DFT results

Formula & Case & Theory & Mean bond length ⟨r⟩ of the stretching bonds [Å] \\
\hline
Q³ α-cristobalite SiO$_{2}$(101) surface (4.9 SiOH nm⁻²) & band of the Si-O stretch of OH bonded to Hf and Si (one mode per cell) at the reacting site before the step O-Hf(OMe)3* → O-HfH(OMe)2* + H2C=O (earlier: Hf(OMe)4 monomer binds at O-H and loses OMe as MeOH), cell area 1.6 nm² & PBEsol & 1.673 \\